DFT results

HSE06 predicts that rhombohedral Cd2MgTe5Zn2 (R3m) (remark: without LO-TO splitting) has a highest zone-center phonon frequency of 274 cm⁻¹. PET-OMat-S (machine-learned potential) predicts that rhombohedral Al2B2GaSb5 (R3m) (remark: without LO-TO splitting) has a highest zone-center phonon frequency of 559 cm⁻¹.